First-principles data

crystal  system  method  remark  E$_{B}$(C 1s) (E$_{F}$ = 0, calibrated to one experimental line) [eV]
bare Ir(111)  C atom (bonded to 3 H and C; one of 9 alike) of intact adsorbed Ta(NtBu)(NEt2)3, coverage 0.63 per nm²  RPBE ΔSCF on r2SCAN+rVV10 geometries  its lab check passed, but had no case like this; a charge-transfer final state, so the main line may lie higher  284.79